Calculated properties

TiHfPb2O6 (I4/mmm, #139) by DD-RSH-CAM -> calculated band gap E_g 3.9 eV
Pd6FeHf (P4/mmm, #123), biaxially strained by -0.8% in the (001) plane by DFT-PBEsol -> (001) out-of-plane strain 0.946 %
Pb2SBr2 (R-3m, #166) by r2SCAN+rVV10 -> K_0 23 GPa
W2ZnC (R-3m) by SevenNet-0 (machine-learned potential) (remark: doubtful: it relaxed to a cell whose proportions differ from the given one's by over 8%) -> K_0 264 GPa
Ga3Co8Mn6Eu2 (R-3m, #166) by PBE+U -> magnetization M 0.8 μ_B/atom
Au2WS4 (I-42m) by r2SCAN-L (remark: doubtful: it includes the strain energy of another functional's geometry) -> ΔH_f -0.3 eV per atom
VNa2CsSe4 (I-42m, #121) by PBEsol+DMFT -> maximum PM-phase persistent d-shell moment 0.035 μB, maximum instantaneous local moment of a d shell 1.718 μB
Pb3MgSe2Te2 (R3m, #160) by hybrid DFT (HSE06) -> calculated band gap E_g 0.9 eV
CaAgSb (P-6m2) by DFT (r2SCAN) -> ΔH_f -0.8 eV per atom
SrBa2S3 (P-3m1, #164) by DFT (r2SCAN) -> atomic volume 31 Å³ per atom
NbCuO3 (P21/c, #14), biaxially strained by +1% in the (001) plane by MACE-MPA-0+D3(BJ) (machine-learned potential) -> energy relative to the unstrained structure 1.502 meV/atom, mean in-plane stress σ_∥ (positive = tensile) 2.079 GPa
SnLi4SiS6 (P1, #1), uniaxial [100] strain of +4.5%, laterally clamped by DFT (r2SCAN) -> median of the optical transition energies 6.921 eV, energy relative to the unstrained structure 8.460 meV/atom, uniaxial stress (+ tensile, − compressive) 2.978 GPa
Fe7Ni (I4/mmm) by EAM (force field) (remark: without LO-TO splitting) -> maximum zone-center phonon frequency (no LO-TO splitting) 298 cm⁻¹
PbVO2 (R-3m, #166) by DFT (r2SCAN) -> density of states within about 0.2 eV of the Fermi energy 0.513 states/eV per atom, Fermi-surface average of v_F 3.011 10⁵ m/s, near-E_F spin polarization 85.73 %, largest on-site spin moment 1.581 μB
C11H17NO3 (P1, #1) by HSE06+D3(BJ) -> calculated band gap E_g 5.7 eV
C20H14S2 (P21/c, #14) by HSE06+D3 -> minimum first-shell distance around C 1.081 angstrom, maximum distance from C to its first-shell neighbors 1.485 angstrom
InNi5Co4 (P4/mmm, #123) by MACE-MPA-0 (machine-learned potential) -> ΔH_f 0.1 eV per atom
Ti3NbCu2 (P4/mmm), +2.4% biaxial strain in the (100) plane by WC -> density of states within about 0.2 eV of the Fermi energy 1.424 states/eV per atom
Pd5Co (Cmmm, #65), under an applied pressure of 7.5 GPa by LDA (VWN) -> density of states within about 0.2 eV of the Fermi energy 1.465 states/eV per atom, near-E_F spin polarization -50.90 %, largest on-site spin moment 2.101 μB
Al3In2As3P2 (Imm2, #44) by PET-MAD-S 1.6 (machine-learned potential) -> Debye characteristic temperature from elastic data 342.0 K
U2Fe2Sn (P4/mbm) by DFT (r2SCAN) (remark: doubtful: it includes the strain energy of another functional's geometry) -> ΔH_f 0.1 eV per atom
Th3P4-type La3Te4, uniaxial [110] strain of +2%, laterally clamped by hybrid DFT (HSE06) -> calculated band gap E_g 0.0 eV
tetrachlorosilane (SiCl4) (I-43m, #217) by HSE06+BSE -> median of the optical transition energies 9.774 eV
Sn2FeLiO6 (R3, #146), ferromagnetic alignment by DFT-PBEsol -> atomic volume 11 Å³ per atom
C22H18Cl2N2Pd (P-1, #2), under an applied pressure of 2 GPa by MN15 -> calculated lowest direct bandgap 5.538 eV
Sc4AsTeSeS (P2/m, #10), in the unit cell of Sc4SbTeSeS by DFT (r2SCAN) -> calculated band gap E_g 0.0 eV
Ga4Mn (Im-3m, #229) by DFT-PBEsol (remark: not the ground state) -> atomic volume 17 Å³ per atom
SnInPd3Ni (P3m1, #156) by MACE-MPA-0 (machine-learned potential) -> atomic volume 16 Å³ per atom
CdPt2Sc (P4/mmm, #123), in the unit cell of ScPt2Zn by DFT-PBEsol -> elastic tensor component C13 178.2 GPa, elastic tensor component C33 387.5 GPa, elastic tensor component C44 96.18 GPa, VRH Poisson's ratio 0.395
Ni3Mg2Si Laves phase, under uniaxial strain of -3% in the [0001] direction by DFT (r2SCAN) -> density of states within about 0.2 eV of the Fermi energy 0.339 states/eV per atom, energy relative to the unstrained structure 9.480 meV/atom, uniaxial stress (+ tensile, − compressive) -7.782 GPa
Tl2GeSe3 (P-1, #2) by PET-OMAD-S (machine-learned potential) -> ΔH_f -0.3 eV per atom
TlNbHf2 (Cmcm, #63) by hybrid DFT (HSE06) -> ΔH_f 0.0 eV per atom